Ga$_2$Al$_2$N$_3$As (space group No. 1), neutral $\mathrm{Al_{As}}$ defect (next to 1 Al and 3 Ga), 32-atom cell, from the pure elements by SCAN+rVV10 (remark: doubtful: it includes the strain energy of another functional's geometry) => E$_f$ 2.5 eV
hcp Cd (space group P63/mmc), neutral H interstitial, 36-atom cell, from the pure elements by LDA (remark: doubtful: it includes the strain energy of another functional's geometry) => E$_f$ 0.7 eV
MoIr$_4$Cu$_3$Al$_4$ (space group No. 5), neutral $\mathrm{V_{Al}}$ defect (next to 5 Al, 5 Cu and 2 Ir), 36-atom cell, from the pure elements by HSE06 (remark: doubtful: it includes the strain energy of another functional's geometry) => E$_f$ 2.0 eV
Ba$_2$LaYSe$_4$ (space group No. 10), neutral $\mathrm{Y_{Ba}}$ defect (site 2 of 2), 32-atom cell, from the pure elements by r2SCAN => E$_f$ 1.1 eV
Sc$_5$RuPd$_4$ (space group No. 123), neutral $\mathrm{Sc_{Ru}}$ defect, 40-atom cell, from the pure elements by PET-MAD-S 1.6 (machine-learned potential) => E$_f$ 2.6 eV
BaPtAl$_6$ (space group No. 123), neutral $\mathrm{Al_{i}}$ defect, 32-atom cell, from the pure elements by PBEsol => E$_f$ 0.7 eV
YScTl$_2$Te$_4$ (space group No. 10), neutral $\mathrm{V_{Te}}$ defect (next to 1 Sc, 3 Tl and 2 Y), 32-atom cell, from the pure elements by PET-OMat-S (machine-learned potential) => E$_f$ 3.1 eV
SrLaAuSTe$_2$ (space group No. 63), neutral $\mathrm{V_{Au}}$ defect, 36-atom cell, from the pure elements by PET-OMat-S+D3(BJ) (machine-learned potential) => E$_f$ 0.2 eV
Ti$_4$CuGaN$_2$ (space group No. 187), neutral $\mathrm{Ga_{N}}$ defect, 32-atom cell, from the pure elements by WC (remark: doubtful: it includes the strain energy of another functional's geometry) => E$_f$ 8.1 eV
Pb3SnSe3Te (space group Amm2), neutral Se vacancy (next to 4 Pb and 2 Sn), 32-atom cell, from the pure elements by PBEsol => E$_f$ 2.2 eV
Mg3Cd3S2Se4 (space group P3m1), neutral Se-on-S antisite (next to 4 Mg), 36-atom cell, from the pure elements by SevenNet-l3i5+D3(BJ) (machine-learned potential) => E$_f$ 0.5 eV
K3AuSe2 (space group R-3c), neutral Au vacancy, 24-atom cell, from the pure elements by HSE06 => E$_f$ 2.0 eV